* ordered Hf₀.₅Zr₀.₅O₂ in Pc, defect pair of an O monovacancy and substitutional La on the Hf site (V_{O}–La_{Hf}), polar orthorhombic phase, Hf and Zr in alternate (001) planes, charge -2, spin 1/2, on the O site with 2 Hf and 1 Zr at a mean 2.11 Å, about C1 symmetry, nucleus: Zr with 7 O at 2.04 to 2.33 Å, 6.19 Å from the atom with the most spin: hybrid DFT (HSE06) (remark: hardly checked against measurements for such a metal; the orbital term is left out, and may be large; the isotropic part lacks core polarization) axial ⁹¹Zr hyperfine coupling b (A∥ = a + 2b) -3.26 MHz
* monoclinic zirconium(IV) oxide in P2₁/c, defect pair of an O monovacancy and substitutional Nb on the Zr site (V_{O}–Nb_{Zr}), charge -1, spin 1, on the O site with 4 Zr at a mean 2.21 Å, about C1 symmetry, nucleus: Zr with 6 O at 2.01 to 2.32 Å, 3.3 Å from the atom with the most spin: DD-PBE0 on HSE06 geometries (remark: hardly checked against measurements for such a metal; the isotropic part lacks core polarization) axial ⁹¹Zr hyperfine coupling b (A∥ = a + 2b) 1.18 MHz